{"formula": "B3 zinc monoxide", "case": "O-site N (N_O), 3.7% N substitution", "xc": "HSE06", "remark": "doubtful: the cells may be in different spin or electronic states, so their differences needn't come from the stated change", "theoretical largest energy gap near the Fermi level [eV]": 1.117, "theoretical energy gap between occupied and unoccupied states [eV]": 0.762, "highest spin moment of any atom [Bohr magnetons]": 0.427, "lab value": "undoped ZnO (zinc blende, F-43m): band gap 3.27 eV"}
{"formula": "SnSiO4", "sg": "Pc, #7", "xc": "PBE+D3(BJ)", "theoretical largest energy gap near the Fermi level [eV]": 2.928, "theoretical energy gap between occupied and unoccupied states [eV]": 2.928}